Q: What does mBEEF give for Pd5FePt2 [I4/mmm] (remark: doubtful)?
A: The ΔH_mix relative to PtPd3 (Pm-3m) and PtFe3 (Pm-3m) is -80.96 meV/atom.

Task: estimate the EAM (force field) result for PtFe2Pd [P4/mmm] (remark: doubtful: the cell and its end members may not have kept one structure).
Answer: ΔH_mix relative to PtPd3 (Pm-3m) and PtFe3 (Pm-3m) -47.49 meV/atom